Computed values

formula	space group	system	method	remark	electron affinity [eV]	measured
LiGaSSe(100) slab	Pmn21	thickness t = 9.7 Å	BLYP	-	3.61	-
Cd5SSe2Te2(11-20) slab	R3m	thickness t = 6.7 Å	PW91	-	3.99	-
NiZnAs2Te2(100) slab	Pmn21	thickness t = 4.3 Å	GGA-PBEsol	-	4.35	-
YAlN2(11-20) slab	R3m	thickness t = 6.8 Å	GGA-PBE	-	2.13	-
3R-MoS2	R3m	ultrathin sheet, 5L	DFT-LDA	doubtful	4.49	MoS2 (P63/mmc): electron affinity = 4 eV
ordered Sn0.5Ge0.5(10-10) slab	P63mc	H-terminated 11.2 Å slab	DFT-LDA	-	4.16	-
CdCl2-type CdBr2	R-3m	sheet, 1 layer	r2SCAN+D4	-	3.67	-
TiSiC2(11-20) slab	P3m1	thickness t = 8.0 Å	vdW-DF-C09	-	3.29	-
WAlN2(11-20) slab	P3m1	thickness t = 5.9 Å	GGA-PBEsol	-	3.56	-
zincblende MgSe(110) slab	-	thickness t = 12.6 Å	rSCAN	-	3.24	-
TaNO	C2/m	(100) surface, 6.2 Å film	HSE06@PBE	-	4.31	-
ordered Hf0.5Zr0.5S2(010) slab	P21/c	thickness t = 9.4 Å	GGA-PBEsol	-	5.64	-
rock-salt PbTe	Fm-3m	(001) surface, 6.4 Å film	vdW-DF-cx	-	3.36	PbTe (Fm-3m): electron affinity = 4.6 eV
ordered WS0.5Se1.5	C2/m	ultrathin sheet, 2L	DFT-LDA	-	3.84	-
ZnS	-	(10-10) film, about 10 Å thick, with Te for the outermost S	GGA-PBE	-	3.59	-
SnSSe	P3m1	ultrathin sheet, 1L	PBE+D3(BJ)	doubtful	5.05	-